Simulation summary

At the r2SCAN meta-GGA level, an O atom (bonded to 1 In, 1 Ga and 2 Zn; 3.17 Å from the defect) at an O vacancy (charge +2; the missing O was bonded to 2 In, 1 Ga and 1 Zn; nearest metals Zn at 2.2 Å, In at 2.5 Å, In at 2.6 Å, Ga at 3.0 Å and Ga at 3.3 Å) in low-density amorphous InGaZnO4 (5.53 g/cm³) (remark: such values missed their lab check; a learned potential made the glass; includes a lasting rearrangement of the glass; the sign means little, as η is near 1) shows a ¹⁷O QCC (C_Q) of 0.95 MHz and an electric-field-gradient (EFG) asymmetry η of 0.91.